crystal & space group & case & theory & remark & result \\
\hline
elementary step N2H4* → NH2NH* + H* on the Rh(111) surface precovered by 2.5 Me-amd nm⁻² & - & 1.57 nm² cell, Me-amd: N,N'-dimethylacetamidinate & r2SCAN+rVV10//rev-vdW-DF2 & the same calculation in rev-vdW-DF2 missed its lab check on clean surfaces' barriers; the slab's lower magnetic state isn't used & energy barrier for the surface reaction from the adsorbed initial state 0.80 eV; reverse barrier referenced to the products adsorbed separately 1.32 eV \\
wurtzite gallium nitride & P63mc, No. 186 & Fe-Si pair (Fe_Ga–Si_Ga), ground-state structure at each charge state q & r²SCAN & not checked against measurements & V_rel (q = 0) -2.8 Å^3; slope of the defect formation energy versus biaxial strain in the (001) plane (tensile positive) for charge state 0 43 meV/%; strain sensitivity of the defect formation energy under [100] uniaxial tensile stress, signed minimum over orientations (q = 0) -3 meV/%; dE_f/dε for uniaxial stress ∥ [100] (ε > 0 in tension, q = 0, max. over orientations) 28 meV/% \\
C monomer on bare ZrN(100) & - & - & RPBE & not checked against measurements; the program warned about an electronic state & adsorption energy relative to the free atom (negative = bound) -5.781 eV \\
amorphous 4:2:3 indium-gallium-zinc oxide & - & H atom (neighbours Ga at 1.59 Å (which has 3 O); nearest O at 2.50 and 2.60 Å) at an O vacancy with one H 3.5 Å away (charge 0; as H on metal; the missing O was bonded to 1 In, 1 Ga and 2 Zn; the metals nearest to the vacant site are In at 1.7 Å, In at 2.2 Å, In at 2.3 Å, Zn at 2.9 Å and Ga at 3.4 Å) & LAK on r2SCAN geometries & not checked against measurements; a learned potential made the glass; this form is never the stable one in HSE06 & one-third of the trace of the ¹H hyperfine tensor 4.6 MHz; ¹H hyperfine interaction along the principal axis of weakest coupling 3.4 MHz; intermediate-magnitude principal value of the ¹H hyperfine tensor 4.0 MHz; largest-magnitude principal value of the ¹H hyperfine tensor 6.5 MHz \\
3C-silicon carbide & F-43m, No. 216 & Pb-on-C substitution (Pb_C), charge state +3, 3 unpaired electrons, free-carrier scattering neglected, defect concentration 1 × 10²⁰ cm⁻³ & HSE06 (partly with r2SCAN force constants) + T-matrix and Boltzmann transport & the same calculation in r2SCAN missed its lab check on dopants that give free carriers; the defect's scattering is probably a little low; leaves out scattering by the defect's spin or reorientation; from a small supercell, whose images affect the defect strongly & mean phonon-defect scattering rate τ⁻¹ at 2 THz from the force-constant perturbation V_K alone 0.30 ns⁻¹; mean phonon-defect scattering rate τ⁻¹ at 3 THz from the force-constant perturbation V_K alone 1.6 ns⁻¹; mean phonon-defect scattering rate τ⁻¹ at 4 THz from the force-constant perturbation V_K alone 6.0 ns⁻¹; mean phonon-defect scattering rate τ⁻¹ at 6 THz from the force-constant perturbation V_K alone 240 ns⁻¹; mean phonon-defect scattering rate τ⁻¹ at 8 THz from the force-constant perturbation V_K alone 180 ns⁻¹; mean phonon-defect scattering rate τ⁻¹ at 12 THz from the force-constant perturbation V_K alone 140 ns⁻¹ \\
the reaction Al(CH3CH(CH2)CH3)3Cl* → Al(CH3CH(CH2)CH3)3* + Cl* on Al-terminated NiAl(100) & - & - & rev-vdW-DF2 & this method missed its lab check; no saddle was found on the path & energy barrier of the proposed pathway from the adsorbed reactant 0.51 eV \\
polar orthorhombic (Pca21) HfO2 with Mg on 6.25% of the cation sites and Mo on 6.25% of the cation sites & - & stress-free, one quasi-random Hf28Mg2Mo2O64 cell & HSE06 on r2SCAN+rVV10 geometries & not checked against measurements & computed E_g (counting any defect levels) 3.1 eV \\
reaction Ru(C6H6)(chd)* → Ru(cyclo[CH2CHCHCHCHCH])(C6H6)* + H* on Ru(10-11) & - & chd: 1,3-cyclohexadiene & r2SCAN+rVV10//rev-vdW-DF2 & the same calculation in rev-vdW-DF2 missed its lab check & energy barrier for the surface reaction from the adsorbed initial state 0.80 eV; E_TS relative to the gas-phase reactant -1.55 eV \\
Nb2 adsorbed on single-layer 1T-SnS2 & - & putative global minimum, including any reaction with the surface & PBEsol & the same calculation in r2SCAN+rVV10 missed its lab check; it reacts with the surface, and a lower structure may well be missing; the program warned about an electronic state & cluster binding energy per atom with respect to atoms in vacuum (> 0 if bound) 7.54 eV \\
the reaction Al(CH3CH(CH2)CH3)2(iPr-amd)* → Al(CH3CH(CH2)CH3)2* + iPr-amd* on Al-terminated Ni2Al3(10-11) & - & iPr-amd: N,N'-diisopropylacetamidinate & harmonic transition-state theory on RPBE//rev-vdW-DF2 & the barrier may be far too high, as the path may not begin at the reactant's lowest pose; the reactant is unbound in this method, so this means little & log10(k_f/s⁻¹) at 200 °C 10.9; log10(k_f/s⁻¹) at 300 °C 11.5; log10(k_f/s⁻¹) at 400 °C 11.9 \\
amorphous 1:3:2 indium-gallium-zinc oxide & - & Ga atom (bonded to 4 O at 1.84 to 1.91 Å), no defects, quench #8 & r2SCAN with semicore states & such values missed their lab check; a learned potential made the glass & ⁷¹Ga quadrupole coupling constant (C_Q) 19.7 MHz \\
amorphous In-Ga-Zn oxide (In:Ga:Zn = 2:1:3) & - & O atom (bonded to 2 In and 2 Zn; 3.08 Å from the defect) at an O vacancy holding one H (charge -1; as H on metal; the missing O was bonded to 2 In and 1 Ga; nearest metals In at 1.9 Å, Ga at 1.9 Å, In at 2.4 Å, Zn at 2.6 Å and Zn at 3.3 Å) & r²SCAN & such values missed their lab check; a learned potential made the glass; it may ionize in a larger cell; metals trap two of the electrons, and in HSE06 such forms are almost never as stable as charge +1 & ¹⁷O quadrupole coupling constant (C_Q) 2.77 MHz; η_Q 0.21 \\
Pbcn ZrO2 (100) slab in vacuum (6 cation layers) & - & hkl in the 5.0 × 5.6 × 5.2 Å cell setting, NH-for-O substitution at 1 per 29 Å² on each face & r2SCAN on r2SCAN+rVV10 geometries & not checked against measurements; the Pbcn crystal isn't quite a minimum; the bare film is only metastable; it may have no barrier to the lower form; only metastable & substitution energy relative to the clean slab, per O replaced by NH, with NH3 as reactant and H2O as by-product (negative if exothermic) 0.922 eV \\
tetragonal (P42/nmc) ZrO2 with Ca on 6.25% of the cation sites and Nb on 12.5% of the cation sites & - & stress-free, one quasi-random Zr26Nb4Ca2O64 cell & r²SCAN & not checked against measurements; the tetragonal cell is distorted, and is tetragonal only on average; the cell is held, and may deform if free & ε_∞ (mean) 5.04 \\
amorphous 3:2:1 indium-gallium-zinc oxide & - & Zn atom (bonded to 4 O; 3.90 Å from the defect) at an O vacancy holding one H (charge -1; as H on metal; the missing O was bonded to 1 In, 1 Ga and 1 Zn; nearest metals Zn at 1.9 Å, Ga at 1.9 Å, In at 2.2 Å, Ga at 3.2 Å and In at 3.7 Å) & HSE06 on r2SCAN geometries & such values missed their lab check; a learned potential made the glass; metals trap two of the electrons, and in HSE06 such forms are almost never as stable as charge +1 & QCC C_Q for Zn-67 20.3 MHz \\
gaseous (SiF3)2O & - & name: hexafluorodisiloxane & G0W0@ωB97X-D3(BJ)//ωB97X-D3(BJ) & - & binding energy of occupied level 1, counted from the highest, with levels of like energy grouped 15.0 eV; binding energy of occupied level 2, counted from the highest, with levels of like energy grouped 16.3 eV; binding energy of occupied level 3, counted from the highest, with levels of like energy grouped 16.9 eV; binding energy of occupied level 4, counted from the highest, with levels of like energy grouped 17.1 eV; binding energy of occupied level 5, counted from the highest, with levels of like energy grouped 17.6 eV; binding energy of occupied level 6, counted from the highest, with levels of like energy grouped 17.9 eV \\